First-principles data

HfPSe (space group Immm) by DFT (r2SCAN) -> density of electronic states g(E) within roughly 0.2 eV on either side of the Fermi level 0.173 states/eV per atom
tetragonal Hf2Nb2N3 (space group #139) by DFT (r2SCAN) -> resistivity ρ at 300 K 27.3 micro-ohm cm